compound	system	functional	remark	result
free-standing (001) slab of polar orthorhombic (Pca21) ZrO<sub>2</sub> with 6 cation layers	polar axis c, with 1 × (O replaced by NH) on each face per 27 Å² cell, faces named by its polarization as cut	PBEsol on r2SCAN+rVV10 geometries	not checked against measurements; the film left that phase as it relaxed, and what it became depends on the search; rough, as the bare film leaves this phase	energy per O-to-NH exchange on the clean film by reaction with NH<sub>3</sub> and loss of H<sub>2</sub>O (products minus reactants) 1.096 eV
isolated slab with 5 metal-atom layers built from bulk P42/nmc HfO<sub>2</sub> in the (101) orientation	indexed on a 3.6 × 3.6 × 5.2 Å cell, with 1 H2O taken up on each face per 45 Å² cell	r2SCAN on r2SCAN+rVV10 geometries	the same calculation in r2SCAN+rVV10 missed its lab check; the bare film is only metastable	adsorption energy per H<sub>2</sub>O relative to the bare film (negative if favorable) -1.775 eV